formula	symmetry	system	theory	remark	result
L12 Pd3Fe	-	Mo substitutional on Fe (MoFe), sublattice concentration 1/8	GGA-PBEsol	-	density of electronic states g(E) within roughly 0.4 eV on either side of the Fermi level 1.043 states/eV per atom; near-EF spin polarization -44.05 %; max. atomic spin moment ms 3.404 Bohr magnetons
SnMnSe4	C2/m	atomically thin sheet, 1 monolayer	r²SCAN+rVV10	-	net spin moment 0.50 μ_B/atom
In2AgAu2(1 0 0) slab	Pmmn	9.2 Å thick film	HSE06 hybrid DFT	doubtful: it includes the strain energy of another functional's geometry	surface formation energy 0.71 J m-2
Au3Rb2CsAs2	R-3m	-	HSE06 hybrid DFT	-	cell volume per atom 31.8 Å³/atom
Mo2W2Ta(0001) slab	R-3m	13.7 Å thick film	DFT-LDA	-	work function Φ 3.83 eV
In4Se3S	-	atomically thin sheet	r2SCAN meta-GGA	doubtful	VBM depth below vacuum 6.26 eV
Zn2IrMg2(0 0 1) slab	C2/c	9.9 Å thick film	BLYP	-	work function Φ 3.14 eV
Sn2RuLa6	P-62m	-	r2SCAN meta-GGA	-	density of electronic states g(E) within roughly 0.2 eV on either side of the Fermi level 1.071 states/eV per atom